Crystal & Symmetry & Method & Permittivity at 633 nm (ε1) & Permittivity at 633 nm (ε2) \\
\hline
In7Ni2Ca3 & Cmmm, No. 65 & r2SCAN meta-GGA & -15 & 17 \\
Zn4AuRh3 & Pmmm, No. 47 & r2SCAN meta-GGA & -2.4 & 21 \\
Ta3Bi2Se6 & P6_3/mcm, No. 193 & r2SCAN+rVV10 & 7.0 & 10 \\
Ga4CuPt & P4/mmm, No. 123 & r2SCAN meta-GGA & -12 & 12 \\